{"formula": "gaseous TiF3(NH2)⁻", "case": "doublet, anion of: amidotrifluorotitanium", "xc": "ωB97X-D3(BJ)", "∠(F–Ti–N)_max [°]": 109}